At the rVV10 level, Pb2CdO2I2 [C2/m] shows a directionally averaged hole effective mass (harmonic mean) of 1.175 m0, a VRH shear modulus G of 15.50 GPa, an E_VRH of 40.37 GPa and a Poisson's ratio (Hill) of 0.303. At the DFT-r2SCAN level, cubic NaCaBi [F-43m, cubic] shows a directionally averaged hole effective mass (harmonic mean) of 1.587 m0. At the DFT-r2SCAN level, monoclinic Na2CdSnSe2S2 [C2, monoclinic] shows a directionally averaged hole effective mass (harmonic mean) of 0.653 m0, a maximum phonon frequency at Γ (simulation cell) of 339.1 cm⁻¹ and a formation energy referenced to the I-4 phases of Na2CdSnS4 and Na2CdSnSe4 of 2.087 meV/atom. According to DFT-PBEsol, trigonal CaSiTeO6 [P312, trigonal] (remark: doubtful) has a directionally averaged hole effective mass (harmonic mean) of 3.803 m0. At the DFT (LDA) level, Cs2Rb2HFBr2 [P2/m] (remark: doubtful) shows a directionally averaged hole effective mass (harmonic mean) of 1.923 m0. According to DFT (LDA), orthorhombic ordered Mg0.25Zn0.75Te0.5S0.25Se0.25 [Amm2, orthorhombic] has a directionally averaged hole effective mass (harmonic mean) of 0.229 m0. At the DFT-r2SCAN level, orthorhombic Ca2PN3 [Cmc2_1, orthorhombic] shows a directionally averaged hole effective mass (harmonic mean) of 1.691 m0. According to DFT-PBEsol, monoclinic SrNbF7 [P2_1/m, monoclinic] has a directionally averaged hole effective mass (harmonic mean) of 3.953 m0, a VRH shear modulus G of 26.98 GPa, an E_VRH of 69.41 GPa, a maximum phonon frequency at Γ (simulation cell) of 635.1 cm⁻¹, a Poisson's ratio (Hill) of 0.286 and an aggregate compressional wave velocity VP of 4.513 km s⁻¹. At the N12 level, rhombohedral Al2B4N5Sb [R3, rhombohedral] (remark: doubtful) shows a directionally averaged hole effective mass (harmonic mean) of 1.518 m0. According to DFT-r2SCAN, trigonal Ba2PI [P-3m1, trigonal] has a directionally averaged hole effective mass (harmonic mean) of 1.951 m0. According to TASK, monoclinic ordered BeZn0.5Cd0.5Se2 [Pm, monoclinic] (remark: doubtful) has a directionally averaged hole effective mass (harmonic mean) of 0.715 m0. At the TASK level, tetragonal Ti3Pt3Ge2Pb [I-4m2, tetragonal] shows a directionally averaged hole effective mass (harmonic mean) of 0.540 m0. According to DFT-r2SCAN, tetragonal AuInTe2 [I-42m, tetragonal] has a directionally averaged hole effective mass (harmonic mean) of 0.436 m0. At the DFT-HSE06 level, rhombohedral ordered Sc0.4In0.4Ga0.2N [R3m, rhombohedral] (remark: doubtful) shows a directionally averaged hole effective mass (harmonic mean) of 0.449 m0. According to MS2, hexagonal K2ZrH6 [P-62m, hexagonal] has a directionally averaged hole effective mass (harmonic mean) of 2.549 m0. According to DFT-r2SCAN, Na2LiInBr4Cl2 [P1] has a directionally averaged hole effective mass (harmonic mean) of 3.310 m0, a maximum phonon frequency at Γ (simulation cell) of 257.0 cm⁻¹ and a formation energy referenced to the R3 phases of Na2LiInBr6 and Na2LiInCl6 of 0.463 meV/atom. According to DFT-PBEsol, rhombohedral Al7P2As3Sb2 [R3m, rhombohedral] (remark: doubtful: the gap is so narrow that the bands may be inverted) has a directionally averaged hole effective mass (harmonic mean) of 0.294 m0. According to DFT-r2SCAN, orthorhombic CsAg2F3 [Immm, orthorhombic] (remark: doubtful) has a directionally averaged hole effective mass (harmonic mean) of 2.034 m0. At the DFT-HSE06 level, monoclinic PtMnS4 [P2/m, monoclinic] (remark: not the ground state; doubtful: the gap is so narrow that the bands may be inverted) shows a directionally averaged hole effective mass (harmonic mean) of 1.011 m0. At the mTASK level, orthorhombic MgSn2S2Se [Immm, orthorhombic] (remark: doubtful) shows a directionally averaged hole effective mass (harmonic mean) of 0.312 m0. At the mBEEF level, GaSc4N5 [Imm2] (remark: doubtful) shows a directionally averaged hole effective mass (harmonic mean) of 1.530 m0. According to EV93, tetragonal BeHgZn2S4 [I-42m, tetragonal] has a directionally averaged hole effective mass (harmonic mean) of 0.630 m0. According to DFT-HSE06, BiSbIn2O6 [R3] (remark: doubtful) has a directionally averaged hole effective mass (harmonic mean) of 4.024 m0. According to DFT-PBEsol, trigonal NaIrTe2 [P-3m1, trigonal] has a directionally averaged hole effective mass (harmonic mean) of 0.481 m0, a VRH shear modulus G of 27.52 GPa, an E_VRH of 69.80 GPa, a single-crystal elastic constant C11 of 125.3 GPa and a single-crystal elastic constant C12 of 41.30 GPa.